Calculated properties

| Crystal | Symmetry | Method | Result |
|---|---|---|---|
| Rb2KCl3 | Immm | r2SCAN+rVV10 | main component Vzz of the EFG tensor at Rb 0.62 ×10²¹ V/m²; (Vxx − Vyy)/Vzz at the Rb site 0.23; magnitude of CQ(Rb) 2.01 MHz; highest nuclear quadrupole resonance frequency of rubidium 1.01 MHz; main component Vzz of the EFG tensor at K -0.52 ×10²¹ V/m²; (Vxx − Vyy)/Vzz at the K site 0.90 |
| triclinic C19H10AuClF4NPS | #2 | r2SCAN+rVV10 | main component Vzz of the EFG tensor at S 17.2 ×10²¹ V/m²; (Vxx − Vyy)/Vzz at the S site 0.60; magnitude of CQ(S) 28.8 MHz; highest nuclear quadrupole resonance frequency of sulfur 15.3 MHz; main component Vzz of the EFG tensor at Cl 15.5 ×10²¹ V/m²; (Vxx − Vyy)/Vzz at the Cl site 0.06 |
| orthorhombic SrMgIn2 | #63 | r2SCAN | main component Vzz of the EFG tensor at Sr 2.26 ×10²¹ V/m²; (Vxx − Vyy)/Vzz at the Sr site 0.23; magnitude of CQ(Sr) 16.7 MHz; highest nuclear quadrupole resonance frequency of strontium 2.77 MHz; main component Vzz of the EFG tensor at Mg 0.14 ×10²¹ V/m²; (Vxx − Vyy)/Vzz at the Mg site 0.64 |
| RbAgH2 | I-42d | r2SCAN | main component Vzz of the EFG tensor at Rb 0.48 ×10²¹ V/m²; (Vxx − Vyy)/Vzz at the Rb site 0.00; magnitude of CQ(Rb) 1.56 MHz; highest nuclear quadrupole resonance frequency of rubidium 0.782 MHz; main component Vzz of the EFG tensor at Ag 1.52 ×10²¹ V/m²; (Vxx − Vyy)/Vzz at the Ag site 0.00 |
| C18H16ClN2OP | P-1 | r2SCAN+rVV10 | main component Vzz of the EFG tensor at P -0.79 ×10²¹ V/m²; (Vxx − Vyy)/Vzz at the P site 0.43; main component Vzz of the EFG tensor at O 8.60 ×10²¹ V/m²; (Vxx − Vyy)/Vzz at the O site 0.06; magnitude of CQ(O) 5.33 MHz; highest nuclear quadrupole resonance frequency of oxygen 1.60 MHz |
| Gd2OsIrP2O2 | P-4m2 | r2SCAN | main component Vzz of the EFG tensor at Gd 10.9 ×10²¹ V/m²; (Vxx − Vyy)/Vzz at the Gd site 0.11; magnitude of CQ(Gd) 334 MHz; highest nuclear quadrupole resonance frequency of gadolinium 167 MHz; main component Vzz of the EFG tensor at P -4.09 ×10²¹ V/m²; (Vxx − Vyy)/Vzz at the P site 0.63 |
| Ta2Nb3B6 | Cmmm | r2SCAN | main component Vzz of the EFG tensor at Ta 5.76 ×10²¹ V/m²; (Vxx − Vyy)/Vzz at the Ta site 0.10; magnitude of CQ(Ta) 442 MHz; highest nuclear quadrupole resonance frequency of tantalum 94.5 MHz |
| tetragonal AcVO4 | #141 | r2SCAN | main component Vzz of the EFG tensor at O 2.07 ×10²¹ V/m²; (Vxx − Vyy)/Vzz at the O site 0.25; magnitude of CQ(O) 1.28 MHz; highest nuclear quadrupole resonance frequency of oxygen 0.380 MHz |
| rhombohedral La3Ir7Ge2 | #166 | r2SCAN | main component Vzz of the EFG tensor at Ge -7.80 ×10²¹ V/m²; (Vxx − Vyy)/Vzz at the Ge site 0.00; magnitude of CQ(Ge) 36.9 MHz; highest nuclear quadrupole resonance frequency of germanium 6.16 MHz |
| BaMg11 | I41/amd | r2SCAN | main component Vzz of the EFG tensor at Ba -0.68 ×10²¹ V/m²; (Vxx − Vyy)/Vzz at the Ba site 0.00; magnitude of CQ(Ba) 3.86 MHz; highest nuclear quadrupole resonance frequency of barium 1.93 MHz |
| rhombohedral Ce8C3O4N | #166 | r2SCAN | main component Vzz of the EFG tensor at C -0.05 ×10²¹ V/m²; (Vxx − Vyy)/Vzz at the C site 0.80; main component Vzz of the EFG tensor at N 0.12 ×10²¹ V/m²; (Vxx − Vyy)/Vzz at the N site 0.17; magnitude of CQ(N) 0.060 MHz; highest nuclear quadrupole resonance frequency of nitrogen 0.048 MHz |
| Co2VSe4 | C2/m | r2SCAN | main component Vzz of the EFG tensor at Co 1.89 ×10²¹ V/m²; (Vxx − Vyy)/Vzz at the Co site 0.59; magnitude of CQ(Co) 19.2 MHz; highest nuclear quadrupole resonance frequency of cobalt 3.97 MHz; main component Vzz of the EFG tensor at V 2.46 ×10²¹ V/m²; (Vxx − Vyy)/Vzz at the V site 0.47 |
| trigonal CeCuGeH | #164 | r2SCAN | main component Vzz of the EFG tensor at Cu -0.06 ×10²¹ V/m²; (Vxx − Vyy)/Vzz at the Cu site 0.78; magnitude of CQ(Cu) 0.324 MHz; highest nuclear quadrupole resonance frequency of copper 0.178 MHz; main component Vzz of the EFG tensor at Ge 7.32 ×10²¹ V/m²; (Vxx − Vyy)/Vzz at the Ge site 0.04 |
| Ba2SrWO6 | Pn-3 | r2SCAN | main component Vzz of the EFG tensor at O 0.73 ×10²¹ V/m²; (Vxx − Vyy)/Vzz at the O site 0.83; magnitude of CQ(O) 0.450 MHz; highest nuclear quadrupole resonance frequency of oxygen 0.123 MHz |
| monoclinic Y6Pd2C | #14 | r2SCAN | main component Vzz of the EFG tensor at Pd 7.46 ×10²¹ V/m²; (Vxx − Vyy)/Vzz at the Pd site 0.07; magnitude of CQ(Pd) 119 MHz; highest nuclear quadrupole resonance frequency of palladium 35.7 MHz; main component Vzz of the EFG tensor at C -0.24 ×10²¹ V/m²; (Vxx − Vyy)/Vzz at the C site 0.32 |
| Zr2FeGe2 | P4/mbm | r2SCAN | main component Vzz of the EFG tensor at Ge 7.15 ×10²¹ V/m²; (Vxx − Vyy)/Vzz at the Ge site 0.89; magnitude of CQ(Ge) 33.9 MHz; highest nuclear quadrupole resonance frequency of germanium 5.26 MHz |